{"compound": "amorphous In-Ga-O with In:Ga = 1:2", "system": "Ga atom (bonded to 4 O; 3.18 Å from the defect) at an O vacancy (charge +2; the missing O was bonded to 1 In and 2 Ga; nearest metals Ga at 1.8 Å, In at 2.1 Å, Ga at 2.6 Å, Ga at 3.2 Å and In at 3.3 Å)", "method": "LAK on r²SCAN geometries", "remark": "such values missed their lab check; a learned potential made the glass; includes a lasting rearrangement of the glass", "quadrupole coupling C_Q of ⁷¹Ga [MHz]": -7.5}
{"compound": "reaction IrCp(CO)2* → IrCp(CO)* + CO* on Ir(211) precovered with 1.6 (Cp) per nm²", "system": "A = 1.82 nm²", "method": "harmonic transition-state theory on rev-vdW-DF2", "remark": "this method missed its lab check on clean surfaces' barriers; may be too fast, as any rise to the separated fragments isn't counted", "log10 of the forward rate constant in s⁻¹ (200 °C)": 12.5, "log10 of the forward rate constant in s⁻¹ (300 °C)": 12.6, "log10 of the forward rate constant in s⁻¹ (400 °C)": 12.6, "log10 of the reaction probability per collision from the gas (300 °C, if the layer doesn't block it)": 0.0}